Formula & Symmetry & Theory & Remark & ΔH$_{mix}$ relative to GaN (Fm-3m) and InN (Fm-3m) [meV per atom] \\
\hline
ordered In$_{0.75}$Ga$_{0.25}$N & Pm-3m & LDA & doubtful: it includes the strain energy of another functional's geometry & 81.32 \\